{"formula": "TiNi2Al", "sg": "Fm-3m", "xc": "MACE-MPA-0 (machine-learned potential)", "average volume per atom [Å3/atom]": 12.7}
{"formula": "ZnSb2", "sg": "P-3m1", "xc": "TM", "mean density of states in a window of roughly ±0.2 eV centred on EF [states/eV per atom]": 0.417, "avg. Fermi velocity vF [10⁵ m/s]": 8.867}